| crystal | symmetry | case | theory | Sn isomer shift relative to CaSnO₃ or SnO₂ [mm/s] | ΔEQ(Sn) [mm/s] | Vzz at the Sn nucleus [×10²¹ V/m²] | asymmetry parameter of the electric field gradient at Sn |
|---|---|---|---|---|---|---|---|
| V₂SnBr₆ | #12 | tin-119 Mössbauer spectra | r2SCAN+rVV10 | 4.25 | -0.34 | 3.69 | 0.84 |